Calculated properties

tetragonal YO (yttrium oxide) (P4/nmm); r²SCAN+rVV10; shear modulus μ: 30 GPa; elastic modulus (E): 77 GPa
monoclinic Th3GaIn2CsTe3 (Cm); r²SCAN+rVV10; shear modulus μ: 20 GPa; elastic modulus (E): 51 GPa
Rb2La2Ti3O10 (I4/mmm); r²SCAN+U+rVV10; shear modulus μ: 55.2 GPa; elastic modulus (E): 143 GPa
L12 Au3Ag; r2SCAN meta-GGA; shear modulus μ: 20 GPa; elastic modulus (E): 58 GPa